Computed values

transition-state theory on r²SCAN+rVV10 with PBEsol's prefactor gives an isolated Cu atom adsorbed at the B-type ledge of Pd(111) (triangular microfacet geometry) (remark: this method missed its lab check on barriers; the slab's magnetism may be an artefact; only a scale, as the barrier is under 3 kT) a rate per path of hopping on the terrace (250 °C) of 1.7e+11 s⁻¹ and a rate per path of hopping on the terrace (400 °C) of 3e+11 s⁻¹.

transition-state theory on r²SCAN+rVV10 with PBEsol's prefactor predicts that a single Pd adatom at an A step (with a square microfacet) of Rh(111) (remark: this method missed its lab check on barriers; the slab's magnetism may be an artefact) has a rate per path of hopping on the terrace (25 °C) of 7.1e+09 s⁻¹, a rate per path of hopping on the terrace (100 °C) of 2.1e+10 s⁻¹ and a rate per path of hopping on the terrace (250 °C) of 7.4e+10 s⁻¹.

transition-state theory on PBEsol gives a single Pd adatom at an A step (with a square microfacet) of Hf(0001) (remark: the same calculation in r2SCAN+rVV10 missed its lab check on barriers) a rate per path of hopping on the terrace (25 °C) of 1e+07 s⁻¹, a rate per path of hopping on the terrace (100 °C) of 1.2e+08 s⁻¹, a rate per path of hopping on the terrace (250 °C) of 2.1e+09 s⁻¹ and a rate per path of hopping on the terrace (400 °C) of 1e+10 s⁻¹.

transition-state theory on PBEsol with r²SCAN+rVV10's prefactor gives a single Ti adatom at an A step (with a square microfacet) of Ag(111) (remark: the same calculation in r2SCAN+rVV10 missed its lab check on barriers; the adatom is metastable, as it's lower once it enters or rearranges the surface; only a scale, as the barrier is under 3 kT) a rate per path of hopping on the terrace (25 °C) of 1.3e+12 s⁻¹, a rate per path of hopping on the terrace (100 °C) of 1.3e+12 s⁻¹, a rate per path of hopping on the terrace (250 °C) of 1.5e+12 s⁻¹ and a rate per path of hopping on the terrace (400 °C) of 1.5e+12 s⁻¹.

transition-state theory on r²SCAN+rVV10 with RPBE's prefactor gives an isolated Bi adatom at a close-packed step edge of Ni(100) (remark: this method missed its lab check on barriers) a rate per path of hopping on the terrace (25 °C) of 12 s⁻¹, a rate per path of hopping on the terrace (100 °C) of 2000 s⁻¹, a rate per path of hopping on the terrace (250 °C) of 720000 s⁻¹ and a rate per path of hopping on the terrace (400 °C) of 1.9e+07 s⁻¹.

transition-state theory on RPBE with PBEsol's prefactor gives an isolated Mg adatom at a close-packed step edge of Ta(110) (remark: the same calculation in r2SCAN+rVV10 missed its lab check on barriers; only a scale, as the barrier is under 3 kT) a rate per path of hopping on the terrace (250 °C) of 1.4e+11 s⁻¹ and a rate per path of hopping on the terrace (400 °C) of 2.5e+11 s⁻¹.

transition-state theory on RPBE with PBEsol's prefactor predicts that a single Ta adatom at an A step (with a square microfacet) of Pt(111) (remark: the same calculation in r2SCAN+rVV10 missed its lab check on barriers; the adatom is metastable, as it's lower once it enters or rearranges the surface) has a rate per path of hopping on the terrace (25 °C) of 1.1e+11 s⁻¹.

transition-state theory on RPBE with r²SCAN+rVV10's prefactor gives a single Mn adatom at a B step (with a triangular microfacet) of Os(0001) (remark: the same calculation in r2SCAN+rVV10 missed its lab check on barriers) a rate per path of hopping on the terrace (25 °C) of 7.4e+08 s⁻¹, a rate per path of hopping on the terrace (100 °C) of 3.8e+09 s⁻¹, a rate per path of hopping on the terrace (250 °C) of 2.4e+10 s⁻¹ and a rate per path of hopping on the terrace (400 °C) of 6.7e+10 s⁻¹.